- tetragonal MnAu$_{5}$Al (space group P4/mmm, tetragonal): PBEsol+DMFT maximum dynamically screened moment of a d shell in the paramagnetic state 3.924 μB, largest unscreened (instantaneous) d-shell local moment 3.994 μB
- monoclinic ordered Cs$_{0.5}$Rb$_{1.5}$PdSe$_{2}$ (space group Cm, monoclinic): PBEsol+DMFT maximum dynamically screened moment of a d shell in the paramagnetic state 0.018 μB, largest unscreened (instantaneous) d-shell local moment 0.770 μB
- tetragonal MnAu$_{2}$Al (space group P4/mmm, tetragonal), Re replacing Mn (ReMn), 1 out of 8: PBEsol+DMFT (remark: not the ground state) maximum dynamically screened moment of a d shell in the paramagnetic state 3.757 μB, largest unscreened (instantaneous) d-shell local moment 3.858 μB
- tetragonal Fe$_{4}$Ge (space group I4/m, tetragonal): PBEsol+DMFT maximum dynamically screened moment of a d shell in the paramagnetic state 1.501 μB, largest unscreened (instantaneous) d-shell local moment 2.183 μB
- monoclinic RhMnSe$_{4}$ (space group P2/m, monoclinic), nanosheet, thickness 1 layer: PBEsol+DMFT maximum dynamically screened moment of a d shell in the paramagnetic state 3.097 μB, largest unscreened (instantaneous) d-shell local moment 3.341 μB
- hexagonal Hf$_{2}$Ni$_{12}$P$_{7}$ (space group P-6, hexagonal), Zr replacing Hf (ZrHf) (18-fold site), 1 out of 4: PBEsol+DMFT maximum dynamically screened moment of a d shell in the paramagnetic state 0.057 μB, largest unscreened (instantaneous) d-shell local moment 1.001 μB
- tetragonal TiAl$_{3}$N$_{4}$ (space group I4/mmm, tetragonal): PBEsol+DMFT maximum dynamically screened moment of a d shell in the paramagnetic state 0.373 μB, largest unscreened (instantaneous) d-shell local moment 1.450 μB
- orthorhombic AgNi$_{2}$Pd$_{2}$Sn (space group Imm2, orthorhombic): PBEsol+DMFT maximum dynamically screened moment of a d shell in the paramagnetic state 0.566 μB, largest unscreened (instantaneous) d-shell local moment 1.022 μB, mass enhancement factor 2.927
- corundum-type V2O3 (space group R-3c): PBEsol+DMFT maximum dynamically screened moment of a d shell in the paramagnetic state 1.602 μB, largest unscreened (instantaneous) d-shell local moment 2.053 μB
- trigonal Ni$_{2}$CuIn$_{2}$ (space group P-3m1, trigonal): PBEsol+DMFT maximum dynamically screened moment of a d shell in the paramagnetic state 0.069 μB, largest unscreened (instantaneous) d-shell local moment 0.959 μB, mass enhancement factor 1.254
- AgCo2GaF8 (space group Cmmm): PBEsol+DMFT (remark: not the ground state) maximum dynamically screened moment of a d shell in the paramagnetic state 2.956 μB, largest unscreened (instantaneous) d-shell local moment 2.964 μB
- trigonal Ru$_{9}$Ir$_{5}$ (space group P3m1, trigonal): PBEsol+DMFT maximum dynamically screened moment of a d shell in the paramagnetic state 0.104 μB, largest unscreened (instantaneous) d-shell local moment 1.585 μB
- LiMnSb (space group P4/nmm), Se substituting for Sb, 1 in 8: PBEsol+DMFT maximum dynamically screened moment of a d shell in the paramagnetic state 4.716 μB, largest unscreened (instantaneous) d-shell local moment 4.747 μB
- monoclinic RhSeSO$_{8}$ (space group Cm, monoclinic): PBEsol+DMFT maximum dynamically screened moment of a d shell in the paramagnetic state 0.842 μB, largest unscreened (instantaneous) d-shell local moment 1.427 μB
- orthorhombic CrPdAgAu (space group Pmmm, orthorhombic): PBEsol+DMFT maximum dynamically screened moment of a d shell in the paramagnetic state 4.490 μB, largest unscreened (instantaneous) d-shell local moment 4.551 μB
- cubic Cu$_{6}$InO$_{8}$ (space group Fm-3m, cubic): PBEsol+DMFT maximum dynamically screened moment of a d shell in the paramagnetic state 0.555 μB, largest unscreened (instantaneous) d-shell local moment 0.902 μB
- 3R-LiTiS2 (space group R-3m), Br substituting for S, 12.5% Br: PBEsol+DMFT maximum dynamically screened moment of a d shell in the paramagnetic state 0.547 μB, largest unscreened (instantaneous) d-shell local moment 1.594 μB
- chalcopyrite zinc silicon diarsenide, Nb replacing Zn (NbZn), x_Nb = 6.25%: PBEsol+DMFT maximum dynamically screened moment of a d shell in the paramagnetic state 1.152 μB, largest unscreened (instantaneous) d-shell local moment 1.873 μB
- hexagonal Co$_{3}$Zn (space group P-6m2, hexagonal), neutral Zn vacancy defect (VZn), 36-atom supercell: PBEsol+DMFT maximum dynamically screened moment of a d shell in the paramagnetic state 0.828 μB, largest unscreened (instantaneous) d-shell local moment 1.617 μB
- tetragonal BaMn$_{2}$C$_{2}$(101) (space group I4/mmm, tetragonal), 10.2 Å thin film: PBEsol+DMFT maximum dynamically screened moment of a d shell in the paramagnetic state 1.321 μB, largest unscreened (instantaneous) d-shell local moment 2.252 μB, mass enhancement factor 2.030
- cubic MnNi$_{2}$Zn (space group Fm-3m, cubic), neutral Ni vacancy defect (VNi), 32-atom supercell: PBEsol+DMFT maximum dynamically screened moment of a d shell in the paramagnetic state 3.589 μB, largest unscreened (instantaneous) d-shell local moment 3.718 μB
- trigonal Nb$_{6}$Mn$_{3}$O$_{11}$ (space group P-3m1, trigonal), neutral Mn vacancy defect (VMn) (6-fold site), 40-atom supercell: PBEsol+DMFT (remark: not the ground state) maximum dynamically screened moment of a d shell in the paramagnetic state 4.817 μB, largest unscreened (instantaneous) d-shell local moment 4.836 μB
- Cr2Hf2C3 (space group R3m), Sc substituting for Hf (3-fold site), 12.5% Sc: PBEsol+DMFT maximum dynamically screened moment of a d shell in the paramagnetic state 0.347 μB, largest unscreened (instantaneous) d-shell local moment 1.961 μB
- hexagonal TaFeB$_{4}$ (space group P6/mmm, hexagonal): PBEsol+DMFT maximum dynamically screened moment of a d shell in the paramagnetic state 0.310 μB, largest unscreened (instantaneous) d-shell local moment 1.664 μB, mass enhancement factor 1.307